{"compound": "Hf_Al substitutional defect at the 180° DW on (21-30) in wz-AlN", "system": "charge state +1, one defect per 81 Å² of an IDB* kinked every 2½ cells, wall step displacing the kinks, -2% biaxial strain perpendicular to the polarization", "method": "PBEsol on r2SCAN+rVV10 geometries", "remark": "not checked against measurements; uncorrected for its images' field, which can attract the wall", "energy barrier for the domain wall to step through the defect in the easier direction [eV]": 0.899, "migration barrier for the domain-wall step through the defect, harder direction [eV]": 0.911, "maximum cumulative energy rise as the domain wall passes the defect, easier direction [eV]": 1.247, "E_a for domain-wall motion past the defect (overall, hard direction) [eV]": 1.272}
{"compound": "Zr substituting for Nb at a (11-20)-oriented 180° domain wall in R3c LiNbO3", "system": "Y-type domain wall, defect charge -1, position (0, 0, 0) referred to the paraelectric parent's rhombohedral cell, one defect per 82 Å² in the wall plane", "method": "PBEsol on r2SCAN+rVV10 geometries", "remark": "not checked against measurements; uncorrected for its images' field, which can attract the wall", "energy barrier for the domain wall to step through the defect in the easier direction [eV]": 0.107, "migration barrier for the domain-wall step through the defect, harder direction [eV]": 0.107, "maximum cumulative energy rise as the domain wall passes the defect, easier direction [eV]": 0.230, "E_a for domain-wall motion past the defect (overall, hard direction) [eV]": 0.232}
{"compound": "180° domain wall on (010) in ferroelectric orthorhombic Pca2_1 Hf0.5Zr0.5O2 with F substituted for O at the wall", "system": "DW with no tetragonal-mode reversal or polar-layer shift, alternating (001) cation planes, charge state +1, 3-coordinate O site at (0.25, 0.75, 0.25) of the nonpolar parent, 53 Å² of DW per defect, DW migration with O kept inside its cation tetrahedron", "method": "r2SCAN+rVV10", "remark": "not checked against measurements; uncorrected for its images' field, which can attract the wall", "energy barrier for the domain wall to step through the defect in the easier direction [eV]": 0.180, "migration barrier for the domain-wall step through the defect, harder direction [eV]": 0.204, "maximum cumulative energy rise as the domain wall passes the defect, easier direction [eV]": 0.198, "E_a for domain-wall motion past the defect (overall, hard direction) [eV]": 0.204}
{"compound": "Be_Zn substitutional defect at the 180° DW on (21-30) in wz-ZnO", "system": "IDB*, kink density 1 per 2.5 cells, wall displacement via kink migration, charge 0, wall coverage one defect per 89 Å²", "method": "LDA on r2SCAN+rVV10 geometries", "remark": "not checked against measurements", "energy barrier for the domain wall to step through the defect in the easier direction [eV]": 0.730, "migration barrier for the domain-wall step through the defect, harder direction [eV]": 0.732, "maximum cumulative energy rise as the domain wall passes the defect, easier direction [eV]": 0.730, "E_a for domain-wall motion past the defect (overall, hard direction) [eV]": 0.749, "clean-wall barrier for an equal wall area [eV]": 0.524}
{"compound": "Ge_Al substitutional defect at the 180° DW on (10-10) in wz-AlN", "system": "IDB* zigzag wall, q = +1, 93 Å² of wall per defect, wall kept planar as it moves", "method": "LDA on r2SCAN+rVV10 geometries", "remark": "not checked against measurements; uncorrected for its images' field, which can attract the wall", "energy barrier for the domain wall to step through the defect in the easier direction [eV]": 3.181, "migration barrier for the domain-wall step through the defect, harder direction [eV]": 3.310, "maximum cumulative energy rise as the domain wall passes the defect, easier direction [eV]": 3.295, "E_a for domain-wall motion past the defect (overall, hard direction) [eV]": 3.310}
{"compound": "180° domain wall on (010) in ferroelectric orthorhombic Pca2_1 HfO2 with Zr substituted for Hf at the wall", "system": "with the tetragonal pattern kept and the polar layers in register, at +1% biaxial strain across the polar axis, charge 0, defect at (0, 0, 0) of the non-polar parent's cell, one defect per 53 Å² of wall, wall moving with oxygen staying in its cation tetrahedron", "method": "HSE06 on r2SCAN+rVV10 geometries", "remark": "not checked against measurements", "energy barrier for the domain wall to step through the defect in the easier direction [eV]": 0.272, "migration barrier for the domain-wall step through the defect, harder direction [eV]": 0.287, "maximum cumulative energy rise as the domain wall passes the defect, easier direction [eV]": 0.336, "E_a for domain-wall motion past the defect (overall, hard direction) [eV]": 0.337, "clean-wall barrier for an equal wall area [eV]": 0.318}
{"compound": "Sc substituting for Al paired with an N vacancy at the 180° domain wall on (21-30) in wurtzite AlN", "system": "array of kinks spaced 2.5 cells apart on an IDB*, wall moves as the kinks move, defect of charge +1 with its members at (0.333, 0.667, 0) and (0.667, 0.333, 0) of the non-polar parent cell, wall area 82 Å²/defect", "method": "LDA on r2SCAN+rVV10 geometries", "remark": "not checked against measurements; uncorrected for its images' field, which can attract the wall", "energy barrier for the domain wall to step through the defect in the easier direction [eV]": 0.192, "migration barrier for the domain-wall step through the defect, harder direction [eV]": 0.195, "maximum cumulative energy rise as the domain wall passes the defect, easier direction [eV]": 1.364, "E_a for domain-wall motion past the defect (overall, hard direction) [eV]": 1.368}
{"compound": "a vacancy of N at the 180° domain wall on (21-30) in wurtzite AlN", "system": "an IDB* with a kink every 2½ cells, whose step moves those kinks, charge +3, one defect per 123 Å² of wall", "method": "r2SCAN+rVV10", "remark": "not checked against measurements; uncorrected for its images' field, which can attract the wall", "energy barrier for the domain wall to step through the defect in the easier direction [eV]": 0.272, "migration barrier for the domain-wall step through the defect, harder direction [eV]": 0.273, "maximum cumulative energy rise as the domain wall passes the defect, easier direction [eV]": 2.039, "E_a for domain-wall motion past the defect (overall, hard direction) [eV]": 2.421}
{"compound": "180° domain wall on (100) in ferroelectric orthorhombic Pca2_1 HfO2 with Sr substituted for Hf at the wall", "system": "same tetragonal distortion in both domains, no polar-layer offset, q = -2, defect at nonpolar parent coordinates (0, 0, 0), 51 Å² of DW per defect, DW motion without O leaving its cation tetrahedron", "method": "HSE06 on r2SCAN+rVV10 geometries", "remark": "not checked against measurements; the fixed cell favours places midway through a step; depends on the cell's width; no true barrier, as the top lies below an end in this method; uncorrected for its images' field, which can attract the wall", "energy barrier for the domain wall to step through the defect in the easier direction [eV]": -0.006, "migration barrier for the domain-wall step through the defect, harder direction [eV]": -0.006}
{"compound": "S_O substitutional defect at the 180° DW on (21-30) in wz-ZnO", "system": "IDB*, kink density 1 per 2.5 cells, wall displacement via kink migration, charge 0, wall coverage one defect per 89 Å²", "method": "HSE06 on r2SCAN+rVV10 geometries", "remark": "not checked against measurements", "energy barrier for the domain wall to step through the defect in the easier direction [eV]": 0.400, "migration barrier for the domain-wall step through the defect, harder direction [eV]": 0.407, "maximum cumulative energy rise as the domain wall passes the defect, easier direction [eV]": 0.546, "E_a for domain-wall motion past the defect (overall, hard direction) [eV]": 0.562, "clean-wall barrier for an equal wall area [eV]": 0.486}
{"compound": "180° domain wall on (100) in ferroelectric orthorhombic Pca2_1 Hf0.5Zr0.5O2 with N substituted for O at the wall", "system": "DW with no tetragonal-mode reversal or polar-layer shift, alternating (001) cation planes, charge state -1, 4-coordinate O site at (0.25, 0.25, 0.25) of the nonpolar parent, 51 Å² of DW per defect, DW migration with O kept inside its cation tetrahedron", "method": "HSE06 on r2SCAN+rVV10 geometries", "remark": "not checked against measurements; the fixed cell favours places midway through a step; depends on the cell's width; uncorrected for its images' field, which can attract the wall", "energy barrier for the domain wall to step through the defect in the easier direction [eV]": 0.328, "migration barrier for the domain-wall step through the defect, harder direction [eV]": 0.339, "maximum cumulative energy rise as the domain wall passes the defect, easier direction [eV]": 0.399, "E_a for domain-wall motion past the defect (overall, hard direction) [eV]": 0.414}
{"compound": "As_N substitutional defect at the 180° DW on (10-10) in wz-AlN", "system": "IDB* zigzag wall, q = 0, 93 Å² of wall per defect, wall kept planar as it moves", "method": "PBEsol on r2SCAN+rVV10 geometries", "remark": "not checked against measurements", "energy barrier for the domain wall to step through the defect in the easier direction [eV]": 3.007, "migration barrier for the domain-wall step through the defect, harder direction [eV]": 3.064, "maximum cumulative energy rise as the domain wall passes the defect, easier direction [eV]": 3.147, "E_a for domain-wall motion past the defect (overall, hard direction) [eV]": 3.181, "clean-wall barrier for an equal wall area [eV]": 2.868}
{"compound": "substitutional Al on the Hf site with a paired O vacancy at the 180° domain boundary on the (010) plane in polar Pca2₁ HfO2", "system": "Pbca-like wall with tetragonal mode reversed and polar layers in registry, q = +1, defect pair at (0, 0, 0) and (0.25, -0.25, 0.25) in the nonpolar parent cell, 3-fold coordinated O site, one pair per 53 Å² of wall, wall motion with O passing through the cation plane", "method": "LDA on r2SCAN+rVV10 geometries", "remark": "not checked against measurements; uncorrected for its images' field, which can attract the wall", "energy barrier for the domain wall to step through the defect in the easier direction [eV]": 0.961, "migration barrier for the domain-wall step through the defect, harder direction [eV]": 1.071, "maximum cumulative energy rise as the domain wall passes the defect, easier direction [eV]": 1.115, "E_a for domain-wall motion past the defect (overall, hard direction) [eV]": 1.117}
{"compound": "180° domain wall on (010) in ferroelectric orthorhombic Pca2_1 ZrO2 with Ga substituted for Zr at the wall", "system": "defect of charge -1 at (0, 0, 0) in paraelectric parent coordinates, one per 54 Å² of Pbca-like wall, tetragonal pattern inverted, polar layers unshifted, oxygen traversing the cation plane as the wall advances", "method": "r2SCAN on r2SCAN+rVV10 geometries", "remark": "not checked against measurements; uncorrected for its images' field, which can attract the wall", "energy barrier for the domain wall to step through the defect in the easier direction [eV]": 0.624, "migration barrier for the domain-wall step through the defect, harder direction [eV]": 0.826, "maximum cumulative energy rise as the domain wall passes the defect, easier direction [eV]": 0.902, "E_a for domain-wall motion past the defect (overall, hard direction) [eV]": 0.905}
{"compound": "Ta in place of Hf paired with N in place of O at the 180° domain wall on (010) in polar orthorhombic (Pca21) Hf0.5Zr0.5O2", "system": "opposite sign of tetragonal distortion in the two domains, no polar-layer offset, local Pbca structure, cations layered along [001], defect of charge 0 at fractional coordinates (0, 0, 0) and (0.25, -0.25, 0.25) of the paraelectric parent, 3-coordinated oxygen site, wall area 53 Å² per defect, oxygen crosses the cation plane as the wall moves", "method": "r2SCAN on r2SCAN+rVV10 geometries", "remark": "not checked against measurements", "energy barrier for the domain wall to step through the defect in the easier direction [eV]": 0.794, "migration barrier for the domain-wall step through the defect, harder direction [eV]": 0.904, "maximum cumulative energy rise as the domain wall passes the defect, easier direction [eV]": 0.861, "E_a for domain-wall motion past the defect (overall, hard direction) [eV]": 0.904, "clean-wall barrier for an equal wall area [eV]": 0.774}
{"compound": "Sr-for-Ba substitution at the (100) 180° domain wall of tetragonal BaTiO3", "system": "strained to match SrTiO3 in a and b, defect carrying charge 0 at (0, 0, 0) in units of the non-polar parent's lattice vectors, sheet density of one defect per 65 Å² of wall, wall translated with a flat profile", "method": "r2SCAN on r2SCAN+rVV10 geometries", "remark": "not checked against measurements", "energy barrier for the domain wall to step through the defect in the easier direction [eV]": 0.295, "migration barrier for the domain-wall step through the defect, harder direction [eV]": 0.330, "maximum cumulative energy rise as the domain wall passes the defect, easier direction [eV]": 0.330, "E_a for domain-wall motion past the defect (overall, hard direction) [eV]": 0.330, "clean-wall barrier for an equal wall area [eV]": 0.312}
{"compound": "Y in place of Hf at the 180° domain wall on (100) in polar orthorhombic (Pca21) HfO2", "system": "with the tetragonal pattern reversed and the polar layers in register, charge -1, defect at (0, 0, 0) of the non-polar parent's cell, one defect per 51 Å² of wall, wall moving with oxygen crossing the cation plane", "method": "LDA on r2SCAN+rVV10 geometries", "remark": "not checked against measurements; uncorrected for its images' field, which can attract the wall", "energy barrier for the domain wall to step through the defect in the easier direction [eV]": 0.047, "migration barrier for the domain-wall step through the defect, harder direction [eV]": 0.203, "maximum cumulative energy rise as the domain wall passes the defect, easier direction [eV]": 0.283, "E_a for domain-wall motion past the defect (overall, hard direction) [eV]": 0.301}
{"compound": "Na in place of Ba at the 180° domain wall on (100) in tetragonal BaTiO3", "system": "with a and b clamped to SrTiO3, charge -1, defect at (0, 0, 0) of the non-polar parent's cell, one defect per 65 Å² of wall, wall moving held flat", "method": "PBEsol on r2SCAN+rVV10 geometries", "remark": "not checked against measurements; the defect partly reverses its neighbours; uncorrected for its images' field, which can attract the wall", "energy barrier for the domain wall to step through the defect in the easier direction [eV]": 0.338, "migration barrier for the domain-wall step through the defect, harder direction [eV]": 0.377, "maximum cumulative energy rise as the domain wall passes the defect, easier direction [eV]": 0.379, "E_a for domain-wall motion past the defect (overall, hard direction) [eV]": 0.379}
{"compound": "Gd in place of Zr at the 180° domain wall on (100) in polar orthorhombic (Pca21) ZrO2", "system": "with the tetragonal pattern reversed and the polar layers in register, charge -1, defect at (0, 0, 0) of the non-polar parent's cell, one defect per 51 Å² of wall, wall moving with oxygen crossing the cation plane", "method": "PBEsol on r2SCAN+rVV10 geometries", "remark": "not checked against measurements; uncorrected for its images' field, which can attract the wall", "energy barrier for the domain wall to step through the defect in the easier direction [eV]": 0.022, "migration barrier for the domain-wall step through the defect, harder direction [eV]": 0.180, "maximum cumulative energy rise as the domain wall passes the defect, easier direction [eV]": 0.263, "E_a for domain-wall motion past the defect (overall, hard direction) [eV]": 0.268}
{"compound": "N in place of O at the 180° domain wall on (100) in polar orthorhombic (Pca21) ZrO2", "system": "with the tetragonal pattern kept and the polar layers in register, charge -1, defect at (0.25, 0.75, 0.25) of the non-polar parent's cell, 3-fold O site, one defect per 51 Å² of wall, wall moving with oxygen staying in its cation tetrahedron", "method": "PBEsol on r2SCAN+rVV10 geometries", "remark": "not checked against measurements; the fixed cell favours places midway through a step; depends on the cell's width; uncorrected for its images' field, which can attract the wall", "energy barrier for the domain wall to step through the defect in the easier direction [eV]": 0.088, "migration barrier for the domain-wall step through the defect, harder direction [eV]": 0.212, "maximum cumulative energy rise as the domain wall passes the defect, easier direction [eV]": 0.297, "E_a for domain-wall motion past the defect (overall, hard direction) [eV]": 0.306}
{"compound": "a vacancy of Ga at the 180° domain wall on (10-10) in wurtzite GaN", "system": "the zigzag inversion boundary IDB*, charge -3, one defect per 99 Å² of wall, wall moving held flat", "method": "LDA on r2SCAN+rVV10 geometries", "remark": "not checked against measurements; uncorrected for its images' field, which can attract the wall", "energy barrier for the domain wall to step through the defect in the easier direction [eV]": 2.055, "migration barrier for the domain-wall step through the defect, harder direction [eV]": 3.022, "maximum cumulative energy rise as the domain wall passes the defect, easier direction [eV]": 4.151, "E_a for domain-wall motion past the defect (overall, hard direction) [eV]": 4.213}
{"compound": "C_N substitutional defect at the 180° DW on (10-10) in wz-AlN", "system": "zigzag IDB*, ε_xx = ε_yy = +2% with z along the polar axis, charge q = -1, 1 defect per 93 Å² of domain wall, wall displaced as a flat plane", "method": "HSE06 on r2SCAN+rVV10 geometries", "remark": "not checked against measurements; uncorrected for its images' field, which can attract the wall", "energy barrier for the domain wall to step through the defect in the easier direction [eV]": 2.351, "migration barrier for the domain-wall step through the defect, harder direction [eV]": 2.392, "maximum cumulative energy rise as the domain wall passes the defect, easier direction [eV]": 2.541, "E_a for domain-wall motion past the defect (overall, hard direction) [eV]": 2.563}
{"compound": "proton bound to O at the 180° domain wall on (11-20) in R3c LiNbO3", "system": "Y-type domain wall, defect charge +1, position (0.625, 0.875, 0.25) referred to the paraelectric parent's rhombohedral cell, one defect per 82 Å² in the wall plane", "method": "r2SCAN+rVV10", "remark": "not checked against measurements; uncorrected for its images' field, which can attract the wall", "energy barrier for the domain wall to step through the defect in the easier direction [eV]": 0.221, "migration barrier for the domain-wall step through the defect, harder direction [eV]": 0.256, "maximum cumulative energy rise as the domain wall passes the defect, easier direction [eV]": 0.448, "E_a for domain-wall motion past the defect (overall, hard direction) [eV]": 0.485}
{"compound": "a vacancy of O at the 180° domain wall on (100) in tetragonal PbTiO3", "system": "with a and b clamped to SrTiO3, charge +2, defect at (0.5, 0.5, 0) of the non-polar parent's cell, one defect per 65 Å² of wall, wall moving held flat", "method": "PBEsol on r2SCAN+rVV10 geometries", "remark": "not checked against measurements; the defect partly reverses its neighbours; uncorrected for its images' field, which can attract the wall", "energy barrier for the domain wall to step through the defect in the easier direction [eV]": 0.193, "migration barrier for the domain-wall step through the defect, harder direction [eV]": 0.193, "maximum cumulative energy rise as the domain wall passes the defect, easier direction [eV]": 0.539, "E_a for domain-wall motion past the defect (overall, hard direction) [eV]": 0.541}
{"compound": "Mn-for-Ti substitution at the (100) 180° domain wall of tetragonal PbTiO3", "system": "strained to match SrTiO3 in a and b, defect carrying charge 0 at (0.5, 0.5, 0.5) in units of the non-polar parent's lattice vectors, sheet density of one defect per 65 Å² of wall, wall translated with a flat profile", "method": "r2SCAN on r2SCAN+rVV10 geometries", "remark": "not checked against measurements", "energy barrier for the domain wall to step through the defect in the easier direction [eV]": 0.366, "migration barrier for the domain-wall step through the defect, harder direction [eV]": 0.366, "maximum cumulative energy rise as the domain wall passes the defect, easier direction [eV]": 0.434, "E_a for domain-wall motion past the defect (overall, hard direction) [eV]": 0.435, "clean-wall barrier for an equal wall area [eV]": 0.330}
{"compound": "180° domain wall on (100) in ferroelectric orthorhombic Pca2_1 Hf0.5Zr0.5O2 with Sc substituted for Hf at the wall", "system": "with the tetragonal pattern reversed and the polar layers in register, cations ordered in planes that alternate along c, charge -1, defect at (0, 0, 0) of the non-polar parent's cell, one defect per 51 Å² of wall, wall moving with oxygen crossing the cation plane", "method": "LDA on r2SCAN+rVV10 geometries", "remark": "not checked against measurements; uncorrected for its images' field, which can attract the wall", "energy barrier for the domain wall to step through the defect in the easier direction [eV]": 0.036, "migration barrier for the domain-wall step through the defect, harder direction [eV]": 0.183, "maximum cumulative energy rise as the domain wall passes the defect, easier direction [eV]": 0.207, "E_a for domain-wall motion past the defect (overall, hard direction) [eV]": 0.238}
{"compound": "F-for-O substitution at the (100) 180° domain wall of tetragonal PbTiO3", "system": "strained to match SrTiO3 in a and b, defect carrying charge +1 at (0, 0.5, 0.5) in units of the non-polar parent's lattice vectors, sheet density of one defect per 65 Å² of wall, wall translated with a flat profile", "method": "HSE06 on r2SCAN+rVV10 geometries", "remark": "not checked against measurements; uncorrected for its images' field, which can attract the wall; may not be converged with the cell's length", "energy barrier for the domain wall to step through the defect in the easier direction [eV]": 0.392, "migration barrier for the domain-wall step through the defect, harder direction [eV]": 0.463, "maximum cumulative energy rise as the domain wall passes the defect, easier direction [eV]": 0.504, "E_a for domain-wall motion past the defect (overall, hard direction) [eV]": 0.505}
{"compound": "In_Al substitutional defect at the 180° DW on (10-10) in wz-AlN", "system": "IDB* zigzag wall, q = 0, 185 Å² of wall per defect, wall kept planar as it moves", "method": "LDA on r2SCAN+rVV10 geometries", "remark": "not checked against measurements", "energy barrier for the domain wall to step through the defect in the easier direction [eV]": 5.882, "migration barrier for the domain-wall step through the defect, harder direction [eV]": 5.965, "maximum cumulative energy rise as the domain wall passes the defect, easier direction [eV]": 6.037, "E_a for domain-wall motion past the defect (overall, hard direction) [eV]": 6.043, "clean-wall barrier for an equal wall area [eV]": 5.791}
{"compound": "B_Al substitutional defect at the 180° DW on (21-30) in wz-AlN", "system": "charge state 0, one defect per 82 Å² of an IDB* kinked every 2½ cells, wall step displacing the kinks, +2% biaxial strain perpendicular to the polarization", "method": "PBEsol on r2SCAN+rVV10 geometries", "remark": "not checked against measurements", "energy barrier for the domain wall to step through the defect in the easier direction [eV]": 0.625, "migration barrier for the domain-wall step through the defect, harder direction [eV]": 0.630, "maximum cumulative energy rise as the domain wall passes the defect, easier direction [eV]": 0.877, "E_a for domain-wall motion past the defect (overall, hard direction) [eV]": 0.878, "clean-wall barrier for an equal wall area [eV]": 0.752}
{"compound": "scandium replacing gallium paired with oxygen replacing nitrogen at the 180-degree domain wall on (10-10) in wurtzite GaN", "system": "IDB*-type inversion domain wall (zigzag), defect in the +1 charge state at (0.333, 0.667, 0) and (0.333, 0.667, -0.5) of the non-polar reference cell, areal defect density 1/99 Å⁻², flat-wall migration", "method": "LDA on r2SCAN+rVV10 geometries", "remark": "not checked against measurements; uncorrected for its images' field, which can attract the wall", "energy barrier for the domain wall to step through the defect in the easier direction [eV]": 3.270, "migration barrier for the domain-wall step through the defect, harder direction [eV]": 3.357, "maximum cumulative energy rise as the domain wall passes the defect, easier direction [eV]": 3.507, "E_a for domain-wall motion past the defect (overall, hard direction) [eV]": 3.767}
{"compound": "Nb_Ga substitutional defect at the 180° DW on (10-10) in wz-GaN", "system": "IDB* zigzag wall, q = +2, 99 Å² of wall per defect, wall kept planar as it moves", "method": "LDA on r2SCAN+rVV10 geometries", "remark": "not checked against measurements; uncorrected for its images' field, which can attract the wall", "energy barrier for the domain wall to step through the defect in the easier direction [eV]": 2.690, "migration barrier for the domain-wall step through the defect, harder direction [eV]": 2.862, "maximum cumulative energy rise as the domain wall passes the defect, easier direction [eV]": 3.662, "E_a for domain-wall motion past the defect (overall, hard direction) [eV]": 3.707}
{"compound": "180° domain wall on (110) in ferroelectric orthorhombic Pca2_1 Hf0.5Zr0.5O2 with Si substituted for Hf at the wall", "system": "with the tetragonal pattern reversed and the polar layers in register, cations ordered in planes that alternate along c, charge 0, defect at (0.5, 0.5, 0) of the non-polar parent's cell, one defect per 74 Å² of wall, wall moving with oxygen crossing the cation plane", "method": "r2SCAN on r2SCAN+rVV10 geometries", "remark": "not checked against measurements; depends on the cell's width; a well on the path isn't counted", "energy barrier for the domain wall to step through the defect in the easier direction [eV]": 0.424, "migration barrier for the domain-wall step through the defect, harder direction [eV]": 0.662, "maximum cumulative energy rise as the domain wall passes the defect, easier direction [eV]": 0.681, "E_a for domain-wall motion past the defect (overall, hard direction) [eV]": 1.060}